## RuIr3 (P63/mmc)
LDA results
density of states within about 0.4 eV of the Fermi energy: 1.084 states/eV per atom

## Ba1 Sr1 (P6_3/mmc)
HSE results
density of states within about 0.4 eV of the Fermi energy: 1.255 states/eV per atom

## Cu1 Hf1 Rh1 Zn1 (F-43m), Nb atom occupying a Hf lattice site, substitution level 1/8
BEEF-vdW results
density of states within about 0.4 eV of the Fermi energy: 0.670 states/eV per atom

## Ga1 Mg1 Pt5 (P4/mmm), As atom occupying a Ga lattice site, substitution level 1/4
r²SCAN results
density of states within about 0.4 eV of the Fermi energy: 0.661 states/eV per atom

## Ge1 La5 Se4 (I4/m), neutral vacancy on the La sublattice (next to 1 Ge and 5 Se), 30-atom supercell
rev-vdW-DF2 results
density of states within about 0.4 eV of the Fermi energy: 0.370 states/eV per atom

## La10 Sb3 Sn3 (P-62m), neutral vacancy on the Sn sublattice, 32-atom supercell
GGA-PBEsol results
density of states within about 0.4 eV of the Fermi energy: 1.143 states/eV per atom

## PtIn2 (Fm-3m), Hg substituting for In, 1 in 16
GGA-PBEsol results
density of states within about 0.4 eV of the Fermi energy: 0.404 states/eV per atom

## CsCl-type CoSi (Pm-3m), Mo substituting for Co, 1 in 16
r2SCAN+rVV10 results
density of states within about 0.4 eV of the Fermi energy: 0.289 states/eV per atom
spin polarisation of the electronic states near the Fermi level: -15.96 %
total spin moment per cell: 12.69 Bohr magnetons
max. atomic spin moment m_s: 1.000 Bohr magnetons

## B1 W1 (C2/c), Ir atom occupying a W lattice site, substitution level 1/14
SOGGA results
density of states within about 0.4 eV of the Fermi energy: 0.390 states/eV per atom

## Zr4AsSe2S3 (C2/m)
TM results
density of states within about 0.4 eV of the Fermi energy: 0.420 states/eV per atom

## Cu1 Pt2 W1 (P4/mmm), neutral interstitial O, 32-atom supercell
r²SCAN results
density of states within about 0.4 eV of the Fermi energy: 0.502 states/eV per atom

## Ba1 Ga4 Mg1 (P6/mmm)
SOGGA11 results
density of states within about 0.4 eV of the Fermi energy: 0.484 states/eV per atom